Compound; Symmetry; Method; Remark; Magnetic moment [μB/atom]
InV3O9; C2/m; r2SCAN+rVV10; -; 0.0
InTe2; P-3m1, #164; r2SCAN+rVV10; -; 0.0
Ba7PbMn6O20; Cm, #8; r2SCAN+U; the magnetic order is undecided; 0.0
Ge3Se2S; Pnma, #62; r2SCAN+rVV10; -; 0.0
TaNb5InSn; Pmm2, #25; r2SCAN meta-GGA; -; 0.0
MgBeSe2; P3m1, #156; r2SCAN+rVV10; -; 0.0
AgHg2GaSCl3; P-1, #2; HSEsol; -; 0.0
La4Si2O7Te3; I4_1/amd, #141; r2SCANh; -; 0.0
K2V4O10(SeO3); P1, #1; r2SCAN meta-GGA; -; 0.0
SrMg2Al2N4; P4/m; HSE06 hybrid DFT; -; 0.0
ordered Hf0.5Zr0.5O2; P-4m2, #115; r2SCAN+rVV10; -; 0.0
KSbO2; Pbcm; r2SCAN+rVV10; -; 0.0